Simulation summary

Crystal, System, Theory, Remark, Quadrupole coupling C_Q of ¹⁷O [MHz]
a-InGaZnO4 (cooling rate 270 K/ps), "O atom (bonded to 3 In and 1 Ga; 3.41 Å from the defect) at an O vacancy (charge +2; the missing O was bonded to 2 In and 1 Ga; nearest metals In at 2.6 Å, In at 2.6 Å, Zn at 2.8 Å, In at 2.9 Å and Ga at 3.1 Å)", LAK on r²SCAN geometries, such values missed their lab check; a learned potential made the glass, 1.76